Calculated properties

| Crystal | Space group | System | Theory | Remark | Result |
|---|---|---|---|---|---|
| Al1 As1 Ga1 P1 | P3m1 | (11-20) slab, 5.9 Å slab | PBEsol | - | surface energy per unit area 0.80 J m-2 |
| Mo3 S2 Se6 W1 | Pmm2 | substitutional Fe on the Mo site (site 2 of 3), on 1 of 6 sublattice sites | HSE06 | doubtful: it includes the strain energy of another functional's geometry | energy of substitution 3.24 eV |
| Au4 Rh1 Y5 | P4/mmm | (110) slab, 9.9 Å slab | LDA | - | E_vac − EF 2.99 eV |
| Pd1 Pt2 Zn3 Zr3 | P31m | - | r2SCAN | - | N(E) within ~0.4 eV of EF 0.593 states/eV per atom |
| Nb1 O6 Ra2 V1 | I4/mmm | substitutional La on the Ra site, on 1 of 6 sublattice sites | PBEsol | not the ground state | energy of substitution -1.13 eV |
| Ag1 F6 K1 Ru1 | P312 | neutral native F interstitial, 27-atom simulation cell | LDA | - | total spin magnetic moment of the cell 7 μB; maximum atom-resolved spin moment 1.563 μB |
| F6 Ge1 Tl2 | P-3m1 | (11-20) slab, 11.6 Å slab | N12 | - | theoretical lowest direct band-gap energy E_dir 4.959 eV |
| Co3 Ni5 | Cmmm | substitutional Al on the Ni site (site 3 of 3), on 1 of 20 sublattice sites | PBEsol | - | energy of substitution -1.04 eV |
| Ag2W2O7 | P-1 | - | GW (G0W0 from PBEsol) | - | theoretical largest Eg near the Fermi energy 2.582 eV; theoretical highest occupied to lowest unoccupied eigenvalue gap 2.582 eV |
| Fe1 In5 Y1 | P4/mmm | neutral B at an interstitial site, 28-atom simulation cell | r2SCAN | - | N(E) within ~0.4 eV of EF 0.376 states/eV per atom; degree of spin polarisation around EF 3.02 %; total spin magnetic moment of the cell 0.102 μB; maximum atom-resolved spin moment 2.589 μB |
| Li3 O4 Ta1 | P2/c | substitutional Zn on the Li site (site 3 of 3), on 1 of 12 sublattice sites | LDA | doubtful: it includes the strain energy of another functional's geometry | energy of substitution 4.11 eV |
| Mg1 Pd1 Pt4 Sb1 | P4/mmm | neutral antisite Sb on the Pd sublattice, 28-atom simulation cell | HSE06 | - | N(E) within ~0.4 eV of EF 0.250 states/eV per atom |